First-principles data

| crystal | symmetry | case | functional | remark | result |
|---|---|---|---|---|---|
| In₂HgTe₂ | P2₁/m, no. 11 | - | r²SCAN | doubtful: this method may have relaxed the cell to another structure than the given one | volume 31 Å3/atom |
| RuMoS₄Cl | P4/nmm, no. 129 | - | vdW-DF2 | - | formation energy -0.5 eV/atom |
| CsZnBiBr6 | P-31c | - | PET-MAD-S 1.6 (machine-learned potential) | - | lowest optical phonon frequency at Γ (imaginary shown as negative) 17.41 cm^-1 |
| BaRhSbO₆ | P3̄1c, no. 163 | - | MACE-MPA-0 (machine-learned potential) | - | C44 22.41 GPa; Poisson's ratio (Voigt–Reuss–Hill average) 0.337; longitudinal acoustic velocity (polycrystalline average) 4.760 km/s; transverse sound velocity vt of the polycrystalline aggregate 2.360 km/s; elastic Debye temperature θD 311.1 K |
| AlB2-type VB₂ | P6/mmm, no. 191 | on the lattice of MnB2 | SOGGA11 | doubtful: it relaxed to a cell whose proportions differ from the given one's by over 8% | D(E) averaged from about 0.4 eV below to about 0.4 eV above EF 0.490 states/eV per atom |
| Cs₂CdPbO₄ | P1̄, no. 2 | - | MACE-MPA-0 (machine-learned potential) | - | formation energy -1.2 eV/atom |
| PbCd3Se2S2 | P1 | P1 order with 50% unlike pairs | r²SCAN | doubtful: it includes the strain energy of another functional's geometry | energy per atom referenced to the Cm-ordered phase with 64% unlike pairs 13.45 meV/atom |
| Ag₂CuIn | P3m1, no. 156 | - | WC | - | mean magnitude of the group velocity on the Fermi surface 11.13 10⁵ m/s |